| crystal | symmetry | case | functional | remark | result |
|---|---|---|---|---|---|
| gaseous dimethylcadmium (CdMe2) | - | C atom (bonded to 3 H and Cd; one of 2 alike), free molecule | r2SCAN+rVV10 | - | d_C-H 1.09 angstrom; d_C-Cd 2.11 angstrom |
| monoclinic zirconia | - | Ti substituting for Zr (Ti_Zr) | DFT (r2SCAN) | - | Bader charge on Ti for defect charge state q = 0 2.35 e; Bader charge on Ti for defect charge state q = -1 2.05 e; Bader charge on Ti for defect charge state q = -2 1.79 e |
| H-covered GaN(0001), strained by −1.5% in its plane | - | reaction H* + H* → H2(g) (recombinative desorption) at two neighbouring top atoms (Ga-H and Ga-H), H on three top atoms in four, 1.02 nm² cell | transition-state theory on HSE06-D3(BJ)//r2SCAN+rVV10 | r2SCAN+rVV10 missed its lab check on barriers | log10 of the rate coefficient for crossing the barrier, in s⁻¹, at 700 °C 0.4; log10 of the rate coefficient for crossing the barrier, in s⁻¹, at 900 °C 2.9; log10 of the rate coefficient for crossing the barrier, in s⁻¹, at 1100 °C 4.6 |
| gas-phase silylation reaction Al(C2H5)3 + SiH4 → Al(C2H5)2(SiH3) + C2H6 | - | - | PW6B95-D3(BJ)//ωB97X-D3(BJ) | not checked against measurements | enthalpy of reaction at 298 K -18.5 kJ mol⁻¹ |
| undoped tetragonal ZrO2 (P42/nmc) with charge-uncompensated vacancies on 1.56% of O sites | - | unstrained Zr32O63 supercell | r2SCAN+rVV10 | not checked against measurements | computed band gap Eg (counting any defect levels) 1.60 eV |
| (100) slab in vacuum with 6 cation layers cleaved from bulk θ-Al2O3 (space group C2/m) | - | indexed with a = 11.8 Å, b = 2.9 Å, c = 5.6 Å, (2×1) slab, each surface with 3 adsorbed H2O per 33 Å² | one-shot HSE06 on r2SCAN+rVV10 orbitals and geometries | this method missed its lab check; some molecules are loosely bound and turn easily; sensitive to the arrangement of H; the k-mesh can miss a band edge | bulk-referenced ionization potential (average of the two surfaces) 6.33 eV |
| interstitial B in a stack of amorphous Al2O3 between Mo(110) electrodes | - | 1.6 Å from the electrode's outer plane at interface 1, 8.9×10¹³ per cm² | LAK | one site in one model; includes a wider rearrangement of the stack; another form of the defect shifts it differently; only its sign was checked against measurements | change in electron barrier height, ΔΦB,n (positive = higher EWF) -0.16 eV |
| β-Si3N4 (0001) surface with NH2 and NH densities of 6.0 and 6.0 nm⁻², respectively | - | reaction N-H* + SiHCl3 → N-SiHCl2* + HCl (first ligand exchange), 1.50 nm² surface cell | HSE06-D3(BJ)//r2SCAN+rVV10 | r2SCAN+rVV10 missed its lab check on barriers; a lower path may exist | apparent barrier referenced to separated reactants -0.41 eV; Eb,rev referenced to the adsorbed products 0.54 eV |
| polar Pca2₁ Hf0.5Zr0.5O2 containing Er on 18.8% of cation sites together with compensating O-site vacancies on 4.69% of O sites | - | unstressed, disorder represented by a single Hf13Zr13Er6O61 quasirandom cell | hybrid DFT (HSE06) | not checked against measurements; the polar phase is strongly distorted; a more distorted form of the stress-free polar phase is lower; 4f levels left out | computed band gap Eg (counting any defect levels) 5.38 eV |
| fragmentation of surface-bound SiBr3N(CH3)2 into surface-bound N(CH3)2 and SiBr3 on the Si-terminated (021) plane of C49-type TiSi2 (a shortest, b longest) | - | - | harmonic transition-state theory on RPBE//rev-vdW-DF2 | only an estimate, as no saddle converged; the reactant is unbound in this method, so this means little | log10(k1/s⁻¹), forward step, T = 200 °C -3.5; log10(k1/s⁻¹), forward step, T = 300 °C -0.6; log10(k1/s⁻¹), forward step, T = 400 °C 1.4 |
| amorphous HfO2 with 6.7 OH per nm² | - | Al atom (bonded to O and 2 C, and to O of the surface) of intact adsorbed AlMe2(OiPr), coverage 0.84 per nm² | r2SCAN+rVV10 | one small patch, and a learned potential made the glass | d_Al-O 1.83 angstrom; d_Al-C 1.96 angstrom; Al–O bond length to the surface 1.86 angstrom; vertical offset Δz from the highest non-H atom of the pre-adsorption surface -1.1 angstrom |
| pristine Ru(0001) | - | Si atom (in C2H6ClSi; bonded to 2 C and Cl, and to 2 Ru of the surface) of reacted SiMe2Cl2 (split into C2H6ClSi (on Ru) and Cl (on Ru)), surface coverage 0.99 nm⁻² | r2SCAN ΔSCF on r2SCAN+rVV10 geometries | its lab check passed, but had no case like this; other products may be lower | Si 2p3/2 XPS peak position on a Fermi-referenced binding-energy scale calibrated with one measured line 100.15 eV |
| gas-phase reaction MoF2Cl3 → MoFCl3 + F | - | - | a collision-limit estimate on PBE0-D3(BJ) | not checked against measurements | log10 of the upper limit to the high-pressure-limit rate constant (s⁻¹) at 200 °C -19.3; log10 of the upper limit to the high-pressure-limit rate constant (s⁻¹) at 300 °C -12.9; log10 of the upper limit to the high-pressure-limit rate constant (s⁻¹) at 400 °C -8.5 |
| glassy InGaZnO4 | - | O atom (neighbours Ga at 1.98 Å (which has 4 O), In at 2.10 Å (5 O), Zn at 2.14 Å (4 O), In at 2.18 Å (5 O); 2.45 Å from the defect) at interstitial H (charge -1; as H on metal; nearest metals Zn at 1.7 Å, Ga at 1.8 Å, Zn at 2.7 Å, Ga at 2.9 Å and Zn at 3.0 Å) | DFT (r2SCAN) | not checked against measurements; a learned potential made the glass; usually not the lowest form at this charge; without the cell's charged background, about 0.2 eV higher per unit of positive charge; with the core hole its sign may differ | initial-state chemical shift of the O 1s binding energy from its mean in the defect-free film 0.06 eV; ΔEB(O 1s, initial state) with respect to the same site in the defect-free cell -0.71 eV |
| Mo* on Mo(110) in the presence of 7.1 preadsorbed C* per nm² | - | surface cell area 1.12 nm² | rev-vdW-DF2 | this method missed its lab check on clean surfaces; the surface itself rearranges; the layer rearranges into a lower form than its reference; the layer has a lower arrangement that the search missed; the search may have missed a lower arrangement of the layer; may include a further rebuilding of the surface | E_form relative to bulk Mo -0.32 eV; ΔΔE_ads vs. clean surface (positive = weaker binding) -1.44 eV |
| silicon (Si) | - | interstitial B atom (B_i), lowest-energy structure taken separately for each charge | hybrid DFT (HSE06) | - | change in charged-state formation energy at EF = VBM, q = -1, hydrostatic ΔV/V = -1.5% 8 meV; change in charged-state formation energy at EF = VBM, q = -1, hydrostatic ΔV/V = +1.5% -11 meV; formation energy relative to the unstrained crystal at -2% biaxial strain in the (001) plane, most stable orientation, defect charge -1, Fermi energy at the valence band edge -165 meV; formation energy relative to the unstrained crystal at +2% biaxial strain in the (001) plane, most stable orientation, defect charge -1, Fermi energy at the valence band edge -270 meV; formation energy at -1% strain under [110] uniaxial stress relative to the unstrained crystal, charge state -1, energetically most favourable orientation, Fermi level at the valence band maximum -153 meV; formation energy at +1% strain under [110] uniaxial stress relative to the unstrained crystal, charge state -1, energetically most favourable orientation, Fermi level at the valence band maximum -153 meV |
| cubic zirconium nitride (ZrN) | Fm-3m | Ru solute, rich limits from the elemental reference phases or the onset of spontaneous vacancy formation, neglecting secondary compound phases | PBEsol on r2SCAN geometries | the same calculation in r2SCAN missed its lab check | equilibrium activation energy Q for diffusion via N vacancies in the Zr-rich limit, measured from its lowest-energy site 3.05 eV; equilibrium Ea for N-vacancy-assisted diffusion from the ground-state site, N-rich 11.11 eV |
| Si–F bond cleavage in SiF3-F by H3PO4 in aqueous solution | - | 3 added explicit waters, c(etchant) = 1 mol/L, associative path instead of the lowest path located | ωB97M-V/C-PCM//B3LYP-D4 | this method missed its lab check | Gibbs energy of activation at 25 °C taken as the largest increase from the reactants or any preceding minimum 69.1 kJ mol⁻¹ |
| amorphous SiO2 | - | one Kr atom, at one cell's bottleneck, in a ring of 8 Si and 8 O atoms, centred 2.05 Å from the nearest atom of the undisturbed glass, closest contact Kr to O 2.69 Å | r2SCAN on r2SCAN+rVV10 geometries | not checked against measurements; a learned potential made the glass | permeation activation energy EP (maximum along the most favorable pathway through the glass, measured from the free gas) 1.90 eV; diffusion barrier (highest point on the lowest-barrier path through the glass, relative to the lowest-energy site) 1.96 eV |
| the reaction SiH3OC(CH3)(CHC(CH3)(O))* → SiH2OC(CH3)(CHC(CH3)(O))* + H* on Si-terminated NiSi2(111) | - | - | rev-vdW-DF2 | not checked against measurements; a lower, chelated state may have been missed | reaction energy relative to isolated adsorbed species, without coadsorbate interactions -0.60 eV |
| Ag in place of one Rh atom 0.7 Å below the stepped Rh(211) surface | - | - | rev-vdW-DF2 | - | h_Ag above the clean-surface top atomic plane -0.31 angstrom; off-center displacement of Ag 0.43 angstrom; nearest Ag–Rh separation 2.73 angstrom; Bader charge of the silver atom 0.03 e; maximum host-atom displacement 0.06 angstrom |
| rhombohedral BaTiO3 | R3m | interstitial Al | hybrid DFT (HSE06) | a lower state may be missing; this method missed its lab check on levels | zero-phonon line for hole capture in charge state +2 3.38 eV; lattice reorganization energy λ (h⁺ capture, initial q = +2) 1.13 eV; mean energy of the phonons coupled to hole capture by a centre of charge +2 79 meV; lower limit on the Huang–Rhys factor for hole capture by a center of charge +2 14.3; classical barrier ΔEb for non-radiative hole capture in the +2 charge state 1.13 eV; vertical emission energy for radiative hole capture by the +2 state 2.25 eV |
| bare W(110) surface | - | MoO2Cl2 adsorbed on a full inhibitor layer of pyridine (bound by pyridine → C5H4N* + ½ H2; 4.7 per nm²), lateral cell area 1.48 nm², under 10 Pa of gas | transition-state theory on optB88-vdW//r2SCAN+rVV10 | not checked against measurements; it binds more strongly between the inhibitors; the adsorbed precursor is ionized, so this holds only at about one per cell; with estimated vibrations | log10 θeq of the intact molecule at 400 °C, neglecting reactions -5.6 |
| Au_i in amorphous As2Se3 | - | average of the lowest-energy sites of the cells | PBEsol on r2SCAN geometries | not checked against measurements; a learned potential made the glass; the guest binds to a flaw of the glass in some cells; a charge between them is left out, as it didn't stay on the guest; inside a band | (+3/+1) charge transition level above the VBM -0.20 eV |